am-InGaZnO$_4$, O atom (neighbours Ga at 1.88 Å (which has 5 O), Zn at 1.96 Å (4 O), In at 2.18 Å (5 O); 2.68 Å from the defect) at interstitial H (charge -1; as H on metal; nearest metals In at 1.9 Å, In at 1.9 Å, Ga at 2.8 Å, Ga at 2.8 Å and Zn at 3.2 Å) by DFT (r2SCAN) (remark: not checked against measurements; a learned potential made the glass; usually not the lowest form at this charge; includes a lasting rearrangement of the glass; without the cell's charged background, about 0.2 eV higher per unit of positive charge; with the core hole its sign may differ) → O 1s binding energy shift without final-state effects, relative to the O average in the defect-free film -0.75 eV, ΔE$_B$(O 1s, initial state) with respect to the same site in the defect-free cell -0.42 eV
β-MoSi$_2$ (P6$_2$22), As$_\text{Si}$ center by DD-RSH-CAM + a hydrogenic model with r2SCAN's band mass (remark: an unsure finite-size correction; this method missed its lab check) → (+1/0) level relative to the valence band maximum 0.36 eV, (+1/0) level's depth below the conduction band minimum 0.00 eV
bilayer of α-In2Se3 (fourfold side down) on α-In2Se3 (fourfold side up) in AcBbA AbBcA stacking, at -2% biaxial strain, sites lettered from the bottom, anions in capitals by DFT (LDA) (remark: not checked against measurements; a layer's own planes slip at some shifts, so it may keep its form only by symmetry) → relative stacking energy ΔE (reference: AcBbA BcCaB) 75.30 meV per unit cell, d$_{int}$ (distance between the layers' facing atomic planes) 3.732 angstrom
gaseous Sc(MeCp), name: (methylcyclopentadienyl)scandium by ωB97X-D3(BJ) → shortest Sc–C bond length (central atom to ligand) 2.393 angstrom, center-to-ligand d$_{max}$(Sc–C) 2.480 angstrom
surface reaction CH$_2$CHC_ads → CHCHC_ads + H_ads on single-crystal Co(0001) by harmonic transition-state theory on optB88-vdW//rev-vdW-DF2 (remark: the same calculation in rev-vdW-DF2 missed its lab check on barriers) → log₁₀ of the forward rate constant k$_f$ (s⁻¹) at 200 °C 9.0, log₁₀ of the forward rate constant k$_f$ (s⁻¹) at 300 °C 9.8, log₁₀ of the forward rate constant k$_f$ (s⁻¹) at 400 °C 10.3, log10 of the reverse reaction rate per site in s⁻¹ at unit coverages and 300 °C 8.7
zb-Al$_{0.67}$Sc$_{0.33}$N with 6.25% of the cations replaced by Mg and 2.08% of the N sites left vacant for charge compensation, stress-free, one quasi-random Al29Sc16Mg3N47 cell by DFT (LDA) (remark: not checked against measurements) → energy relative to the wurtzite-type (B4) structure 132.6 meV per formula unit
parallel-stacked bilayer InSe halfway between the AbbA BccB and AbbA CaaC stackings, at -2% biaxial strain, sites lettered from the bottom, anions in capitals by DFT (LDA) (remark: not checked against measurements) → E$_{rel}$ (reference: AbbA BccB stacking) 17.98 meV per unit cell, d$_{int}$ (distance between the layers' facing atomic planes) 3.052 angstrom
a 3-atom Au cluster on Ru(0001), unreacted with the surface by RPBE (remark: the same calculation in r2SCAN+rVV10 missed its lab check) → energy of the heaped or upright form less the flat-lying form 0.79 eV
isolated neutral F–Y atom pair, lowest electronic state found, relative to the separate atoms by scalar-relativistic r2SCAN (remark: not checked against measurements) → energy relative to the separated atoms at R = 0.15 Å 11526.1 eV, energy relative to the separated atoms at R = 0.2 Å 6773.9 eV, energy relative to the separated atoms at R = 0.25 Å 4277.5 eV, energy relative to the separated atoms at R = 0.3 Å 2805.9 eV, energy relative to the separated atoms at R = 0.35 Å 1908.8 eV, energy relative to the separated atoms at R = 0.4 Å 1345.7 eV
hydroxylated monoclinic HfO$_2$($\bar{1}$11) surface (2.3 terminal OH/nm², 2.3 bridging OH/nm²), C atom (in C2H6HfO2; bonded to 3 H and O; C-O 1.40 Å) of the adsorbed product of the step O-H* + O-Hf(OMe)3* → (O)2Hf(OMe)2* + MeOH (earlier: Hf(OMe)4 monomer binds at O-H and loses OMe as MeOH), coverage 0.76 per nm² by r2SCAN on r2SCAN+rVV10 geometries (remark: the product may have lower forms) → ground-state Bader charge of C 0.57 e, Bader charge on core-ionised C, counting the hole's positive charge -0.52 e, adsorbate Bader electron gain in the core-hole state (overstates charge transfer) 0.18
*CH$_3$NH → *CH$_2$NH + *H on Al$_3$Ti(110) (Al-terminated) by optB88-vdW//rev-vdW-DF2 (remark: not checked against measurements) → reaction energy at infinite separation of the adsorbed species 0.81 eV
wurtzite AlN co-doped with Be (8.33% of cation sites) and Zr (8.33% of cation sites), stress-free, one quasi-random Al40Be4Zr4N48 cell by hybrid DFT (HSE06) (remark: this method missed its lab check) → theoretical energy band gap (counting any defect levels) 3.9 eV
am-Ga$_2$O$_3$, O atom (neighbours Ga at 1.83 Å (which has 4 O), Ga at 1.93 Å (4 O), Ga at 2.02 Å (5 O); 2.38 Å from the defect) at an O vacancy (charge 0; the missing O was bonded to 4 Ga; nearest metals Ga at 1.4 Å, Ga at 2.0 Å, Ga at 2.1 Å, Ga at 2.2 Å and Ga at 3.4 Å), 1 eV broadening, energy scale calibrated to ZnO's measured peak by LAK with a full core hole on r2SCAN geometries (remark: such values missed their lab check; a learned potential made the glass) → photon energy at which the O K-edge absorption cross section first reaches 0.25 Mb 532.34 eV, center of mass of the O K-edge XAS spectrum between 528 and 548 eV 538.75 eV, X-ray absorption peak energy E$_p$ (O K edge, 1st of 2 peaks) 533.9 eV, photon energy of O K-edge absorption peak 2 of 2 538.3 eV
diamond cubic Si (Fd-3m), Ta on Si's site, charge -1, spin 1, about Td symmetry, nucleus: Si with 3 Si at 2.34 Å and 1 Ta at 2.49 Å, 2.49 Å from the atom with the most spin, mean of 4 alike by DD-PBE0 on HSE06 geometries (remark: the isotropic part lacks core polarization) → Fermi-contact hyperfine coupling a for silicon-29 23.3 MHz, ²⁹Si anisotropic hyperfine parameter b (with A∥ = a + 2b) 0.48 MHz
4H-SiC (P63mc), Si on C's site next to interstitial F, 4H polytype, charge -1, on the C site with 4 Si at 1.88 to 1.90 Å, atom: F with 4 Si at 1.86 to 2.23 Å and 5 C at 2.28 to 2.36 Å, part of the defect by HSE06 ΔSCF on r2SCAN geometries (remark: such values missed their lab check, which had only other elements) → F 1s core-level binding energy shift relative to substitutional F on the C site in charge state +1 -3.12 eV
tetragonal PbTiO3 (P4mm), Ru on Ti's site by hybrid DFT (HSE06) → nearest-neighbour Ru–O distance, charge state -2 2.07 angstrom, off-center distance of the Ru dopant, charge state -2 0.37 angstrom
surface reaction SiH$_3$Br_ads → SiH$_2$Br_ads + H_ads on single-crystal Mo(111) by harmonic transition-state theory on optB88-vdW//rev-vdW-DF2 (remark: the same calculation in rev-vdW-DF2 missed its lab check on barriers; it probably has a faster way to split) → log₁₀ of the forward rate constant k$_f$ (s⁻¹) at 200 °C 12.9, log₁₀ of the forward rate constant k$_f$ (s⁻¹) at 300 °C 12.9, log₁₀ of the forward rate constant k$_f$ (s⁻¹) at 400 °C 12.9, log10 of the reverse reaction rate per site in s⁻¹ at unit coverages and 300 °C 6.9, log10 of the reactive sticking coefficient at 300 °C 0.0
splitting of surface-bound Ta(CH$_3$O)$_3$ into surface-bound Ta(CH$_3$O)$_2$ and CH$_3$O on the nitrogen-terminated (10$\bar{1}$1) face of the epsilon phase of TaN by harmonic transition-state theory on RPBE//rev-vdW-DF2 → log₁₀ of the forward rate constant k$_f$ (s⁻¹) at 200 °C 8.1, log₁₀ of the forward rate constant k$_f$ (s⁻¹) at 300 °C 9.0, log₁₀ of the forward rate constant k$_f$ (s⁻¹) at 400 °C 9.6, log10 of the reverse reaction rate per site in s⁻¹ at unit coverages and 300 °C 4.4
bare (110) face of copper, reaction SiMe3(NMe2) → SiMe3* + NMe2* (SiMe3(NMe2) = (dimethylamino)trimethylsilane), 1.08 nm² cell by r2SCAN+rVV10 (remark: not checked against measurements) → adsorbed-product state energy with respect to the isolated reactants -1.12 eV
a free-standing (101) film of 8 cation layers cut from polar orthorhombic (Pca21) ZrO2, polar axis c, 1×2 cell, with 1 × (O²⁻ added on the positive face and O²⁻ taken off on the negative face) per 74 Å² cell by r2SCAN+rVV10 (remark: not checked against measurements) → surface energy γ (mean of both faces) 2.0 J m⁻², total energy relative to the bulk m-phase (P21/c) 600.6 meV per cation, E$_{rel}$ of the parent crystal (reference: bulk monoclinic P21/c) 34.8 meV per cation, formation energy per surface charge pair, referenced to the bare film (negative values are favorable) -1.734 eV, vacuum level of the positively polarized surface relative to the negatively polarized surface 0.40 eV, change in ionization potential relative to the bare film (from the bulk VBM, averaged over both surfaces) -0.16 eV
non-crystalline Al$_2$O$_3$ with 7.2 surface OH groups per square nanometer, tricarbonyl(cycloheptatriene)molybdenum adsorbed on a full inhibitor layer of aniline (bound by aniline + OH* → C6H6N* + H2O; 4.5 per nm²), less one molecule per cell,, 1.11 nm² cell by optB88-vdW//r2SCAN+rVV10 (remark: not checked against measurements; one patch of a glass that a learned potential made; the slab has a lower form) → adsorption energy for molecular (undissociated) adsorption, negative if favorable -0.86 eV
non-crystalline SiO$_2$ with 4.1 surface OH groups per square nanometer, reaction [C4H9O3P]H* + HfCl4 → [C4H9O3P]HfCl3* + HCl at a full inhibitor layer of butylphosphonic acid (bound by BuPO3H2 + OH* → PC4H10O3* + H2O; 3.4 per nm²), less one molecule per cell,, 1.45 nm² cell, gas at 10 Pa by transition-state theory on ωB97M-V//r2SCAN+rVV10 (remark: not checked against measurements; from a constrained structure, not a true saddle; one patch of a glass that a learned potential made; the constraint may raise the top; the products lie above the transition state; the separated products may be too high; the slab has a lower form; with estimated vibrations) → log10(r$_{net}$ / s⁻¹) per site at 150 °C, competing reactions neglected 1.5, log10(r$_{net}$ / s⁻¹) per site at 250 °C, competing reactions neglected 3.9, log10(r$_{net}$ / s⁻¹) per site at 350 °C, competing reactions neglected 4.1
a Ga dangling bond (backed by three N) near the interface of Si3N4 on the polar faces of GaN, 0.6 Å into the GaN from interface 1, the Ga face, (0001), of GaN against Si3N4, total charge 0, reaction: Ga-H + H′2 → Ga-H′ + HH′ by r2SCAN+rVV10 (remark: one path at one site in one model; the H2 is bound to the site; not checked against measurements) → relative energy of the initial configuration (zero: neutral passivated defect alone + gaseous H$_2$) 0.70 eV, energy at the top of the reaction barrier, taking the isolated uncharged passivated site plus H$_2$ in vacuum as zero 1.43 eV
beta-N$_4$Si$_3$, (C$_\text{Si}$–V$_\text{N}$) defect complex, charge -2, C1 symmetry, atom: the defect's C, with 2 N and 1 Si as neighbours by DFT (r2SCAN) (remark: further local modes may be missing) → highest single-atom vibrational wavenumber with all other atoms frozen 871 cm-1, single-atom vibrational frequency along the axis of intermediate stiffness with all other atoms frozen 793 cm-1, ν̃_E (softest axis, all other atoms fixed) 462 cm-1